First-principles data

We ran PBEsol on MgBeSnPbP4 [I-4] and found that its V/N is 22.6 Å³ per atom.
When La2Pt2In [P4/mbm] is calculated with PBEsol, the incompressibility is 93 GPa.
We ran MACE-MPA-0 (machine-learned potential) on Cr2FeGaN [P4/mmm] (+2.4% biaxial strain in the (001) plane) and found that its energy relative to the unstrained structure is 8.478 meV per atom and its mean in-plane stress σ∥ (positive = tensile) is 4.590 GPa.
We ran HSE06 on tetragonal Al4GeSb2Se [I-42m, #121] and found that its theoretical lowest direct bandgap is 1.376 eV and its directional harmonic mean hole mass ⟨1/mh*⟩⁻¹ is 0.230 m0.